BEEF-vdW predicts that AuBa₂IO₂ in No. 166 (remark: doubtful) has a hole effective mass (harmonic mean over directions) of 4.896 m_0. HSE06 predicts that Na₂RbSe₄Ta in No. 121 has a theoretical E_g (direct) of 2.911 eV. HSE06 predicts that Mo_Sn in L12 Pt₃Sn (site fraction 1/8) has a substitutional energy of 1.5 eV. EV93 predicts that a neutral H interstitial in Hf2NiSi2 in C2/m (30-atom cell) (remark: doubtful: the average over energy may be far from the value at the Fermi level itself, and can even change the other way) has an electronic DOS in a window of about ±0.4 eV centered on the Fermi energy of 0.468 states/eV per atom. MS-B86bl gives a (100)-oriented surface of CuP₂Zr in No. 129 (5.3 Å slab) a theoretical E_g of 0.0 eV. r²SCAN gives Al₂Fe₅ in No. 166 (remark: doubtful: it includes the strain energy of another functional's geometry) a formation energy of -0.2 eV per atom. r²SCAN+SOC gives Sn_Zn in Mg₄NiZn in No. 69 (site fraction 1/4) (remark: doubtful: it includes the strain energy of another functional's geometry) a substitutional energy of -0.2 eV. HSE06 predicts that O₃VZn in No. 63 (remark: doubtful) has a theoretical widest gap in the density of states around E_F of 3.877 eV. PBEsol gives BrF₂KPb in No. 63 a polycrystalline transverse sound velocity of 1.306 km/s and a Debye temperature Θ_D from the average sound velocity of 155.5 K. BEEF-vdW gives InRu₂Ta in No. 225 an electronic DOS in a window of about ±0.2 eV centered on the Fermi energy of 0.159 states/eV per atom and a mean carrier speed at the Fermi energy of 2.621 10⁵ m/s. HSE06 gives Cd_Si in fluorite-type CoSi₂ in No. 225 (6.25% Cd doping) an electronic DOS in a window of about ±0.4 eV centered on the Fermi energy of 0.310 states/eV per atom. LDA predicts that a neutral Ni vacancy in RuNi2Al3 in P-3m1 (36-atom cell, from the pure elements) (remark: doubtful: it includes the strain energy of another functional's geometry) has an E_form of 1.3 eV. HSE06 predicts that a (001)-oriented slab of AuBaMg₂ (ca. 13 Å thick, in the ordered crystal's own setting, outermost Mg sites occupied by In) has an electronic DOS in a window of about ±0.2 eV centered on the Fermi energy of 0.541 states/eV per atom. PBEsol predicts that Ge_As in AsCuPd₅ in No. 123 (site fraction 1/4) has an electronic DOS in a window of about ±0.4 eV centered on the Fermi energy of 0.668 states/eV per atom. r²SCAN gives ordered Hf₀.₅Zr₀.₅Ga in No. 119 an atomic volume of 19 Å3/atom. SCAN+rVV10 gives a neutral Mo vacancy (site 4 of 4) in Mo4SSe5Te2 in P3m1 (36-atom cell, from the pure elements) (remark: doubtful: it includes the strain energy of another functional's geometry) an E_form of 4.0 eV.